DFT results

MgZnSe2 (Cm) was studied in r2SCAN, where its a equals 27.79 angstrom, its lattice parameter b equals 4.100 angstrom and its unit cell dimension c equals 7.119 angstrom. An isolated sheet of ordered Hf0.25Zr0.75S2 was studied in LDA, where its CBM depth below vacuum equals 5.54 eV. Within PET-OMat-S (machine-learned potential), the (010) surface of orthorhombic dichromium boride (5.5 Å film) is found to have a surface formation energy of 3.56 J m⁻². Within PET-MAD-S 1.6 (machine-learned potential), SrAg2SbAs (#129) is found to have a ΔHf of -0.46 eV/atom.